DFT results

ordered Ba0.25Sr0.75S (P4/mmm), neutral vacant S site (Va_S) (next to 6 Sr), supercell size: 32 atoms, reference: pure elements
functional: optPBE-vdW
remark: doubtful: it includes the strain energy of another functional's geometry
defect formation enthalpy ΔHf: 5.23 eV

Mg2RhGa (P63/mmc), neutral Ga-on-Rh antisite, 32-atom cell
functional: MS-B86bl
electronic DOS in a window of about ±0.4 eV centered on the Fermi energy: 0.422 states/eV per atom

Li2MnTeO6 (R3), Se dopant on a Te site (Se_Te), substituted fraction x = 1/4
functional: HISS
theoretical largest energy gap near the Fermi level: 3.085 eV
theoretical highest occupied to lowest unoccupied eigenvalue gap: 3.085 eV
net magnetic moment of the simulation cell (spin only): 12 μB
maximum local spin moment: 2.784 μB

K2B2S7 (P-1), Sr dopant on a K site (Sr_K), substituted fraction x = 1/8
functional: PBEsol
net magnetic moment of the simulation cell (spin only): 1 μB
maximum local spin moment: 0.220 μB

Ti2MnFe (P4/mmm), (110) slab, 4.1 Å thick layer
functional: r2SCAN
remark: doubtful
theoretical band-gap energy: 0.00 eV

Ca5Ge3 (I4/mcm), Pb dopant on a Ge site (Pb_Ge) (8-fold site), substituted fraction x = 1/12
functional: PBEsol
electronic DOS in a window of about ±0.4 eV centered on the Fermi energy: 0.523 states/eV per atom

HfTa2Pt2S10 (P-1), neutral Hf interstitial, 30-atom cell, from the pure elements
functional: r2SCAN+D3(BJ)+SOC
remark: doubtful: it includes the strain energy of another functional's geometry
defect formation enthalpy ΔHf: -2.67 eV

RuCuO4 (Pnc2), Sn dopant on a Ru site (Sn_Ru), substituted fraction x = 1/4
functional: r2SCAN+rVV10
remark: doubtful: it includes the strain energy of another functional's geometry
substitutional energy: -0.65 eV

ordered Rb0.5Na2.5As (Immm), (010) slab, 4.5 Å thick layer
functional: sX-LDA
E_vac − E_CBM: 2.34 eV

LuCo3B2 (P6/mmm), neutral H interstitial defect (H_i), supercell size: 36 atoms, reference: pure elements
functional: r2SCAN+rVV10
defect formation enthalpy ΔHf: 0.08 eV

Zr2Sn3S5Se5 (P3m1), I dopant on a Se site (I_Se) (site 5 of 5), substituted fraction x = 1/15
functional: r2SCAN+D3(BJ)
cell parameter a: 3.746 angstrom
c-axis lattice parameter: 30.49 angstrom
average distance from the dopant site to its 3 nearest neighbors: 3.012 angstrom
volume change per atom: 0.950 %

Y2ZrRh3 (P-3m1)
functional: OFR2
electronic DOS in a window of about ±0.4 eV centered on the Fermi energy: 0.618 states/eV per atom

ScNiGa2 (Cmcm), (001) surface, 6.4 Å film
functional: HSE06
remark: doubtful: it includes the strain energy of another functional's geometry
γ_surf: 1.86 J/m^2

Sc2O2ClBr (Pmm2), sheet, 2 layers
functional: HISS
remark: doubtful
E_vac − E_CBM: 3.21 eV

Pd3Au3Ag3In4Sn2 (R3)
functional: HSE06
electronic DOS in a window of about ±0.4 eV centered on the Fermi energy: 0.271 states/eV per atom

MgW2O6 (Pmn21)
functional: WC
electronic DOS in a window of about ±0.4 eV centered on the Fermi energy: 0.332 states/eV per atom